Q: What does PET-OMat-S (machine-learned potential) give for Hf3W3C5 in Cm (+1.5% biaxial strain in the (001) plane)?
A: The energy relative to the unstrained structure is 8.369 meV per atom and the average in-plane stress (tensile positive) is 7.260 GPa.

Q: What does PET-OMat-S (machine-learned potential) give for In$_{2}$GaAl$_{3}$P$_{6}$ in Cm (+2% uniaxial strain parallel to [010])?
A: The energy relative to the unstrained structure is 2.849 meV per atom and the uniaxial stress (+ tensile, − compressive) is 2.021 GPa.